DFT results

Within r²SCAN with the gap of HSE06, with independent particles, Bi3V3O11 (#148) (gap: HSE06, wavelength: 248, period: 100, width: 30, height: 150) is found to have a film RI at 248 nm of 2.60 and an extinction coefficient k of the film at 248 nm of 1.06. KSbO3-type Bi3Os3O11 (gap: HSE06, wavelength: 248, period: 100, width: 30, height: 150) was studied in r²SCAN, with independent particles, where its film RI at 248 nm equals 2.83 and its extinction coefficient k of the film at 248 nm equals 1.06. Within r²SCAN with the gap of HSE06, with independent particles, ZrNb2ON4 (#36) (gap: HSE06, wavelength: 248, period: 100, width: 30, height: 150) is found to have a film RI at 248 nm of 2.80 and an extinction coefficient k of the film at 248 nm of 1.69. Ga22O5Se23 (Cm) (gap: HSE06, wavelength: 248, period: 100, width: 30, height: 150) was studied in r²SCAN with the gap of HSE06, with independent particles, where its film RI at 248 nm equals 3.00 and its extinction coefficient k of the film at 248 nm equals 1.51. Sc2WC2N (#164) (gap: HSE06, wavelength: 248, period: 100, width: 30, height: 150) was studied in r²SCAN, with independent particles, where its film RI at 248 nm equals 2.91 and its extinction coefficient k of the film at 248 nm equals 2.02. Within r²SCAN+rVV10, with independent particles, La2Bi12O14(TeO3)4TeSe2 (#42) (gap: own, wavelength: 248, period: 100, width: 30, height: 150) is found to have a film RI at 248 nm of 2.47 and an extinction coefficient k of the film at 248 nm of 1.65. Within r²SCAN, with independent particles, TaSe2 (#166) (gap: HSE06, wavelength: 248, period: 100, width: 30, height: 150) is found to have a film RI at 248 nm of 3.16 and an extinction coefficient k of the film at 248 nm of 1.49. Within r²SCAN, with independent particles, Co17Al15 (Fm-3m) (gap: HSE06, wavelength: 248, period: 100, width: 30, height: 150) is found to have a film RI at 248 nm of 2.85 and an extinction coefficient k of the film at 248 nm of 1.56. Within r²SCAN+rVV10, with independent particles, Li8InGa7Te16 (#81) (gap: own, wavelength: 248, period: 100, width: 30, height: 150) is found to have a film RI at 248 nm of 2.69 and an extinction coefficient k of the film at 248 nm of 1.82. Within r²SCAN+rVV10 with the gap of HSE06, with independent particles, chalcopyrite LiGaTe2 (#122) (gap: HSE06, wavelength: 248, period: 100, width: 30, height: 190) is found to have a film RI at 248 nm of 2.80 and an extinction coefficient k of the film at 248 nm of 1.63. SrBi4Ta2O11Te (#26) (gap: HSE06, wavelength: 248, period: 100, width: 30, height: 150) was studied in r²SCAN with the gap of HSE06, with independent particles, where its film RI at 248 nm equals 2.76 and its extinction coefficient k of the film at 248 nm equals 1.59. Within r²SCAN with the gap of G0W0 from r²SCAN, with independent particles, LiZnTiVN4 (#7) (gap: G0W0, wavelength: 248, period: 100, width: 30, height: 150) is found to have a film RI at 248 nm of 2.75 and an extinction coefficient k of the film at 248 nm of 1.49. Within r²SCAN with the gap of HSE06, with independent particles, LiCuO2 (P21/c) (gap: HSE06, wavelength: 248, period: 100, width: 30, height: 150) is found to have a film RI at 248 nm of 1.47 and an extinction coefficient k of the film at 248 nm of 2.36. Within r²SCAN with the gap of G0W0 from r²SCAN, with independent particles, Pb6ZrO8 (#14) (gap: G0W0, wavelength: 248, period: 100, width: 30, height: 150) is found to have a film RI at 248 nm of 3.24 and an extinction coefficient k of the film at 248 nm of 1.08. Within r²SCAN, with independent particles, HfCuSi (#62) (gap: HSE06, wavelength: 248, period: 100, width: 30, height: 150) is found to have a film RI at 248 nm of 2.48 and an extinction coefficient k of the film at 248 nm of 2.22. Pt5P5HS5Cl2 (Cc) (gap: HSE06, wavelength: 248, period: 100, width: 30, height: 180) was studied in r²SCAN with the gap of HSE06, with independent particles, where its film RI at 248 nm equals 2.78 and its extinction coefficient k of the film at 248 nm equals 1.64. Zr3Nb3O3N7 (#8) (gap: HSE06, wavelength: 248, period: 100, width: 30, height: 150) was studied in r²SCAN with the gap of HSE06, with independent particles, where its film RI at 248 nm equals 2.66 and its extinction coefficient k of the film at 248 nm equals 1.46. Within PBEsol with the gap of HSE06, with independent particles, MgZr4N6 (#12) (gap: HSE06, wavelength: 248, period: 100, width: 30, height: 150) is found to have a film RI at 248 nm of 2.81 and an extinction coefficient k of the film at 248 nm of 1.59. Within r²SCAN+rVV10, with independent particles, AgInTeSe (#24) (gap: own, wavelength: 248, period: 100, width: 30, height: 150) is found to have a film RI at 248 nm of 2.55 and an extinction coefficient k of the film at 248 nm of 1.75. SrLa2Se4 (#122) (gap: G0W0, wavelength: 248, period: 100, width: 30, height: 150) was studied in r²SCAN with the gap of G0W0 from r²SCAN, with independent particles, where its film RI at 248 nm equals 3.19 and its extinction coefficient k of the film at 248 nm equals 1.62. HfZrAu6 (#25) (gap: HSE06, wavelength: 248, period: 100, width: 30, height: 150) was studied in r²SCAN, with independent particles, where its film RI at 248 nm equals 2.54 and its extinction coefficient k of the film at 248 nm equals 2.56. Within r²SCAN, with independent particles, Bi2Ir2O7 pyrochlore (gap: HSE06, wavelength: 248, period: 100, width: 30, height: 150) is found to have a film RI at 248 nm of 2.76 and an extinction coefficient k of the film at 248 nm of 1.44. Within r²SCAN, with independent particles, LiY3Se4 (#139) (gap: HSE06, wavelength: 248, period: 100, width: 30, height: 150) is found to have a film RI at 248 nm of 2.84 and an extinction coefficient k of the film at 248 nm of 1.40. Within r²SCAN+U with the gap of HSE06, with independent particles, Cu4Co3AlO8 (#166) (gap: HSE06, wavelength: 248, period: 100, width: 28, height: 150) is found to have a film RI at 248 nm of 2.78 and an extinction coefficient k of the film at 248 nm of 1.62. TiTa4N6 (#182) (gap: HSE06, wavelength: 248, period: 100, width: 30, height: 150) was studied in PBEsol, with independent particles, where its film RI at 248 nm equals 2.85 and its extinction coefficient k of the film at 248 nm equals 1.81.